Simulation summary

cyclo[C(CH3)CH(SiI)CHCHCH] adsorbed on Sc/Si-terminated ScSi(010) (axes c < a < b) | rev-vdW-DF2 (remark: an adsorbate has partly split; some starts fell apart, so it may be short-lived) | shortest bond from adsorbate C to surface Sc: 2.34 Å | shortest bond from adsorbate H to surface Sc: 2.20 Å | shortest bond from adsorbate Si to surface Sc: 3.04 Å | shortest bond from adsorbate I to surface Sc: 2.99 Å | longest C-C bond length within the adsorbate: 1.50 Å | C-H bond length within the adsorbate: 1.20 Å